DFT results

Experiment gives Ru (hcp, P63/mmc) a work function of 4.52 eV (photoelectric). Within r2SCAN+rVV10 on rescaled PBEsol geometries, a (20-21)-oriented Ru surface (space group P63/mmc) (miscut from (10-11), no reconstruction, short first interlayer spacing on the terrace, lowest-energy step-edge termination (PBEsol), minimum coordination number 8 at Ru) (remark: not checked against measurements) is found to have a workfunction of 4.94 eV.

Within RPBE, 2 ML of pseudomorphic Pt on Ir(111) (remark: the added element's arrangement is assumed) is found to have a workfunction of 5.56 eV.

a (011)-oriented RhSi surface (space group Pnma) (outer planes as cut: Si2/Rh2/Rh2/Si2 at depths of 0.0/0.7/1.0/1.7 Å, axes: 5.6 × 3.1 × 6.4 Å) was studied in RPBE//rev-vdW-DF2 (remark: not checked against measurements), where its workfunction equals 4.54 eV.

Cleavage through a sheet of Sn on Fe sites in the (110) plane of Fe (space group Im-3m) (4.55 Sn per nm² or 1 per 4 primitive cells of the plane, neutral cell, cut between atomic planes 1.97 Å apart, with Sn on the relaxed surface after cleaving) was studied in DFT-PBEsol, where its workfunction (of the face with Sn) equals 4.43 eV.

a (011)-oriented HfSi surface (space group Pnma) (outer planes as cut: Si2/Si2/Hf2/Hf2 at depths of 0.0/0.7/1.5/2.2 Å, axes: 6.9 × 3.8 × 5.2 Å) was studied in RPBE//rev-vdW-DF2 (remark: not checked against measurements), where its workfunction equals 4.94 eV.

a (113)-oriented NiSi2 surface (fluorite structure, unreconstructed, terrace ending in a whole Si-Ni-Si layer, vicinal to (111), lowest-energy edge termination in PBEsol at midway chemical potentials, whose least coordinated atom is Si with 5 neighbours, stoichiometric) was studied in LDA on rescaled PBEsol geometries (remark: not checked against measurements), where its workfunction equals 5.13 eV.

Within rev-vdW-DF2, a (102)-oriented Rh2Si surface (space group Pnma) (outer planes as cut: Rh/Rh/Rh/Rh at depths of 0.0/0.1/0.3/0.7 Å, axes: 5.5 × 3.9 × 7.4 Å) (remark: not checked against measurements) is found to have a workfunction of 4.87 eV.

Measurements on the (111) surface of Cu (Fm-3m) find a work function of 4.94 eV (fcc, single crystal, (111) face, photoemission). Within LDA on rescaled PBEsol geometries, a (111)-oriented Cu surface (space group Fm-3m) (unreconstructed surface) (remark: not checked against measurements) is found to have a workfunction of 5.18 eV.

As measured, Co (phase not stated) has a work function of 5 eV (typical literature value). Within DFT-PBEsol, a (01-14)-oriented Co surface (space group P63/mmc) (unreconstructed (0001) vicinal) (remark: not checked against measurements) is found to have a workfunction of 4.58 eV.

the Rh(111) surface at 1/4 monolayer sulfur coverage was studied in DFT-PBEsol (remark: the added element's arrangement is assumed), where its workfunction equals 5.27 eV.

Within optB88-vdW//rev-vdW-DF2, a (10-10)-oriented Ni2Al3 surface (space group P-3m1) (outer planes as cut: AlNi/AlNi/Al/AlNi at depths of 0.0/1.2/2.3/3.5 Å, axes: 4.0 × 4.0 × 4.9 Å) (remark: not checked against measurements) is found to have a workfunction of 4.54 eV.

As measured, Ni2Si (Pnma) has a work function of 4.94 eV. a (100)-oriented Ni2Si surface (space group Pnma) (outer planes as cut: Si/Ni/Ni/Ni at depths of 0.0/0.2/0.9/1.3 Å, axes: 5.0 × 3.7 × 7.0 Å) was studied in r2SCAN+rVV10//rev-vdW-DF2 (remark: not checked against measurements), where its workfunction equals 4.80 eV.